Simulation summary

Compound	Space group	System	Functional	Remark	Result
α-cristobalite SiO2(101) with 4.9 single silanols per nm²	-	surface O atom (bonded to H and Si, and to In of the adsorbate; 0.1 Å above the adsorbate-free surface's top heavy atom) beside intact adsorbed InMe2(OiPr), coverage 0.61 per nm²	r2SCAN ΔSCF on r2SCAN+rVV10 geometries	its lab check passed, but had no case like this; at best metastable, as a reacted form is lower	core-level O 1s binding energy (from the vacuum level of the adsorbate-free surface, calibrated to one measured line) 539.25 eV; core-level O 1s binding-energy shift (relative to the substrate's own line) 1.27 eV; initial-state part of the O 1s shift (relative to the substrate's own line) 1.10 eV; final-state (screening) part of the O 1s shift (relative to the substrate's own line) 0.17 eV
monoclinic zirconia	-	Ta substituting for Zr complexed with Al substituting for Zr, lowest formation energy configuration for each q	HSE06	the supercell may bias an open shell's anisotropy; not checked against measurements	slope of the formation energy with tensile biaxial strain in the (001) plane (charge -1, Fermi level at the valence band top) 211 meV/%; slope of the formation energy with tensile strain under uniaxial stress along [100] (charge -1, Fermi level at the valence band top) 10 meV/%
hydroxylated rutile SnO2(110) with 4.7 terminal OH and 4.7 μ-OH per nm²	-	reaction O-In(NMe2)2* + H2O → O-In(NMe2)(OH)* + HNMe2 (co-reactant's ligand exchange; following O-H* + In(NMe2)3 → O-In(NMe2)2* + HNMe2; the grafted In is bonded to one O and one OH of the surface), 1.29 nm² slab cell	RPBE//r2SCAN+rVV10	not checked against measurements; sensitive to the slab's thickness; the starting fragment isn't quite the equation's	adsorption energy before reaction (negative if bound) -0.36 eV; reaction energy (from the separated reactants to the separated products) -0.57 eV; reaction energy (from the separated reactants to the separated products, at the best site found) -0.52 eV; reaction energy (from the separated reactants to the adsorbed products, before desorption) -0.63 eV; desorption energy of the gaseous product 0.07 eV
rearranged form of bare β-Si3N4(0001)	-	one impact of a neutral 25 eV O atom, incident along the normal, on a line that passes 1.78 Å from N 0.8 Å below the top and 0.46 Å from Si 1.9 Å below the top, slab at 0 K, depths below the host's highest atom, negative above it	r2SCAN molecular dynamics	one trajectory, not a mean	distance from the projectile to its nearest atom (at 0.5 fs) 3.02 Å; distance from the projectile to its nearest atom (at 4.1 fs) 2.53 Å; distance from the projectile to its nearest atom (at 7.7 fs) 2.13 Å; distance from the projectile to its nearest atom (at 11.3 fs) 1.69 Å; distance from the projectile to its nearest atom (at 15.6 fs) 1.12 Å; distance from the projectile to its nearest atom (at 16.2 fs) 1.11 Å
O interstitial defect in amorphous InGaZnO4, cooling rate = 270 K/ps	-	mean value over the sites	HSE06 + transition-state theory with r2SCAN prefactors	a learned potential made the glass; not checked against measurements; it may sooner change its charge at most sites; a lower hop is often missed	log10 of the lowest-barrier hop's rate per second (charge 0, the O-O bond passes to another pair of O, at 100 °C) -6.0; log10 of the lowest-barrier hop's rate per second (charge 0, the O-O bond passes to another pair of O, at 250 °C) -0.6; log10 of the lowest-barrier hop's rate per second (charge 0, the O-O bond passes to another pair of O, at 400 °C) 2.5
Al(CH3CH(CH2)CH3)3 adsorbed on Al-terminated RuAl(100) precovered with 22.3 Ru per nm²	-	simulation cell of 1.61 nm² in the surface plane	RPBE//rev-vdW-DF2	the same calculation in rev-vdW-DF2 missed its lab check on clean surfaces; a bond is so stretched that an adsorbate may be little more than its pieces; an adsorbed state may be short-lived; it may split as it lands; the search may have missed a lower arrangement of the layer	adsorption energy (negative if bound) -1.44 eV; change in adsorption energy from the clean surface (positive if weaker) -1.64 eV
orthorhombic hafnium oxide (HfO2)	Pca21, no. 29	Y substituting for Hf complexed with F substituting for O, q = -1, S = 1/2, 3-fold coordinated O site with a mean Hf–O distance of 2.10 Å, approximate C1 symmetry	r2SCAN on HSE06 geometries	this charge is never the stable one; the electron may be partly the host's own	net spin on all the F atoms 0.01 electrons; net spin on all the Hf atoms 0.63 electrons; net spin on all the O atoms 0.36 electrons; net spin on all the Y atoms 0.00 electrons
conversion of [Cu(H2O)6]²⁺ to [Cu(C10H8N2)(H2O)4]²⁺ in water with uptake of one C10H8N2 and loss of 2 H2O	-	ligand, in any protonation state: 2,2′-bipyridine	r2SCAN-D4/SMD//B3LYP-D4 with no outer waters	the same calculation in ωB97M-V/SMD missed its lab check; the method's mean absolute error on like measurements is 10.1 log units	log10 of the binding constant at 25 °C 17.8
cubic diamond (carbon)	-	Bi substitutional, 1 × 10²⁰ cm⁻³ neutral defects, each with 1 unpaired spin, at 300 K within the RTA	r2SCAN + T-matrix and Boltzmann transport	this method missed its lab check; leaves out scattering by the defect's spin or reorientation	phonon frequency (below which 50% of the heat is carried) 13 THz; phonon mean free path (below which 50% of the heat is carried) 95 nm
wurtzite GaN	P63mc	Co on Ga's site, charge +1, spin 5/2, about C3v symmetry, nucleus: Co with 4 N at 1.90 to 1.91 Å, part of the defect and with the most spin	PBEsol on HSE06 geometries	transition-metal guests' couplings missed their lab check; the orbital term is left out, and may be large	isotropic ⁵⁹Co hyperfine coupling a -87.6 MHz; axial ⁵⁹Co hyperfine coupling b (A∥ = a + 2b) 0.79 MHz
amorphous In-Ga oxide (In:Ga = 2:1)	-	O atom (bonded to 2 In and 2 Ga; 3.95 Å from the defect) at interstitial H (charge +1; as a hydroxyl; nearest metals In at 2.5 Å, In at 2.7 Å, In at 2.7 Å, In at 2.8 Å and In at 2.9 Å)	HSE06 on r2SCAN geometries	such values missed their lab check; a learned potential made the glass	quadrupole coupling C_Q of ¹⁷O 2.88 MHz
an extra Co atom in amorphous SiO2 of ordinary density, built by bond switching	-	charge +1, Fermi level at mid-gap, mean over cells' lowest sites	r²SCAN	not checked against measurements; the glass is a bond-switching model	solution energy (against bulk Co) 2.50 eV; solution energy (against a free Co atom) -2.12 eV
the reaction Ni(EtCp)* + H* → Ni* + EtCpH* on Ni/Si-terminated NiSi(010) (axes b < a < c)	-	EtCpH: 1-ethylcyclopentadiene	r2SCAN+rVV10//rev-vdW-DF2	this method puts whole depositions too far uphill	reaction energy (each species adsorbed separately) -0.29 eV
aqueous species Ti(NO3)(H2O)5²⁺	-	pentagonal bipyramidal, doublet, ligand bound by 2 O; ligand, in any protonation state: nitrate	ωB97M-V/SMD//B3LYP-D4 with 12 explicit outer waters	-	total intrinsic atomic orbital charge on the outer waters 0.72 e
beta-Ga2O3	C2/m	N on O's site next to interstitial Ga, in its lowest form at each charge	HSE06	its two charges lie on unlike sites or axes; not checked against measurements	transition level above valence band (+2/0) 4.15 eV; pressure coefficient of the transition level's height above the valence band (+2/0) 16 meV/GPa; pressure coefficient of the transition level's depth below the conduction band (+2/0) 30 meV/GPa
an O vacancy with added Cl near the interface of SiO2 on Si3N4	-	0.2 Å into the amorphous Si3N4 from interface 1	HSE06	one site in one model; not checked against measurements	binding energy (positive if bound) relative to a free Cl atom (charge 0 before and after) 1.21 eV; binding energy (positive if bound) relative to a free Cl atom (Fermi level at the VBM of amorphous Si3N4) 3.70 eV